First-principles data

an intermediate of the gas-phase protolysis RhCl(PF3)2 + N2H4 → Rh(NH2NH)(PF3)2 + HCl, singlet, whose only reacting bonds are the old H-N and the new Rh-N
functional: PW6B95-D3(BJ)//ωB97X-D3(BJ)
remark: not checked against measurements
enthalpy at 298 K with respect to the infinitely separated reactants: -51.8 kJ/mol

Mo(CH3)Cl4···Al(CH3)2Cl product complex formed by gas-phase ligand exchange between MoCl5 and Al(CH3)3, multiplicity = 2
functional: PBE0-D3(BJ)//ωB97X-D3(BJ)
remark: not checked against measurements
enthalpy at 298 K with respect to the infinitely separated reactants: -162.9 kJ/mol